Simulation summary

[r2SCAN meta-GGA] Ta3NbC4 (Pm-3m), +2.4% biaxial strain in the (001) plane, other dimensions held (remark: doubtful: it includes the strain energy of another functional's geometry): energy relative to the unstrained structure = 33.23 meV atom⁻¹
[DFT (PBEsol)] ordered CuIn0.5Ga0.5Se2 (No. 82), shear strain of +1.5% between the [001] and [100] directions: energy relative to the unstrained structure = 0.541 meV atom⁻¹, shear stress τ = 0.516 GPa
[DFT (PBEsol)] Zn2STe (R3m), -0.8% biaxial strain in the (0001) plane: energy relative to the unstrained structure = 1.262 meV atom⁻¹, mean in-plane stress σ∥ (positive = tensile) = -0.972 GPa
[Buckingham (force field)] titania (No. 62), ε_biax = +1.5% in the (010) plane (remark: doubtful: it relaxed to a cell whose proportions differ from the given one's by over 8%): energy relative to the unstrained structure = 5.484 meV atom⁻¹, mean in-plane stress σ∥ (positive = tensile) = 3.265 GPa
[PET-OMat-S (machine-learned potential)] ordered Mg0.75Zn0.25O (No. 65), -1.6% [010] uniaxial strain: energy relative to the unstrained structure = 1.509 meV atom⁻¹, uniaxial stress (+ tensile, − compressive) = -3.132 GPa
[PET-OMAD-S (machine-learned potential)] InB2N3 (Cmc21), -1.5% biaxial strain in the (100) plane: energy relative to the unstrained structure = 8.485 meV atom⁻¹, mean in-plane stress σ∥ (positive = tensile) = -11.18 GPa
[DFT (PBEsol)] scandium tantalate (No. 30), -1.6% [001] uniaxial strain: energy relative to the unstrained structure = 1.596 meV atom⁻¹, uniaxial stress (+ tensile, − compressive) = -2.803 GPa
[CHGNet 0.3.0 (machine-learned potential)] ZnMnOTe (No. 156), +2% biaxial strain in (0001), no Poisson relaxation (remark: doubtful: it relaxed to a cell whose proportions differ from the given one's by over 8%): energy relative to the unstrained structure = 6.101 meV atom⁻¹, mean in-plane stress σ∥ (positive = tensile) = 2.130 GPa
[DFT-LDA] SiPBr (Ima2), +1% uniaxial strain along [001] (remark: doubtful: it relaxed to a cell whose proportions differ from the given one's by over 8%): energy relative to the unstrained structure = 0.105 meV atom⁻¹, uniaxial stress (+ tensile, − compressive) = 0.139 GPa
[DFT (PBEsol)] ordered NbAs0.5P0.5 (No. 7), +0.75% [001] uniaxial strain: energy relative to the unstrained structure = 0.644 meV atom⁻¹, uniaxial stress (+ tensile, − compressive) = 1.668 GPa
[PET-OMAD-S (machine-learned potential)] IrSi2 (No. 225), -2.4% [001] uniaxial strain: energy relative to the unstrained structure = 2.091 meV atom⁻¹, uniaxial stress (+ tensile, − compressive) = -1.783 GPa
[DFT-LDA] alpha-germanium monoselenide, ε_biax = +1% in the (100) plane: energy relative to the unstrained structure = 1.452 meV atom⁻¹, mean in-plane stress σ∥ (positive = tensile) = 1.108 GPa
[DFT (PBE)] ordered Sn0.5Si0.5O2 (No. 65), ε_biax = -4.5% in the (100) plane: energy relative to the unstrained structure = 71.26 meV atom⁻¹, mean in-plane stress σ∥ (positive = tensile) = -27.05 GPa
[DFT (PBEsol)] β-molybdenum disilicide (No. 180), +0.8% [1-100] uniaxial strain: energy relative to the unstrained structure = 0.967 meV atom⁻¹, uniaxial stress (+ tensile, − compressive) = 3.015 GPa
[PET-MAD-S 1.6+D3(BJ) (machine-learned potential)] ordered W0.5Mo0.5S1.25Se0.75 (No. 8), shear strain of +6.75% between the [001] and [010] directions: energy relative to the unstrained structure = 23.14 meV atom⁻¹, shear stress τ = 5.805 GPa
[GFN1-xTB (tight binding)] ordered W0.5Mo0.5SSe (No. 156), ε_biax = -1% in the (0001) plane: energy relative to the unstrained structure = 2.216 meV atom⁻¹, mean in-plane stress σ∥ (positive = tensile) = -1.989 GPa